First-principles data

Within DFT-LDA, orthorhombic Ta2SiGe3 (No. 38) (remark: doubtful: it includes the strain energy of another functional's geometry) is found to have an E_form of -0.30 eV per atom.